First-principles data

We ran r2SCAN meta-GGA on WAlO4 (P-421m) and found that its volumetric mass density is 7.517 g/cc and its average nearest-neighbor distance is 1.919 Å. When WAlO4 (C2/m) is measured, the density is 7.69 g/cm³ (single crystal).
We ran SCAN+rVV10 on orthorhombic Sr$_4$AuZn$_3$ (Pmm2, orthorhombic) (remark: doubtful: it includes the strain energy of another functional's geometry) and found that its enthalpy of formation is -0.40 eV per atom.
We ran r²SCAN-L on orthorhombic Nb$_6$MoPd (Cmmm, orthorhombic) (remark: doubtful: it includes the strain energy of another functional's geometry) and found that its enthalpy of formation is -0.11 eV per atom.
When MnV2S2Se2 (C2/m) (spins parallel) is calculated with HSE06 hybrid DFT, the net spin moment is 0.72 μ_B/atom.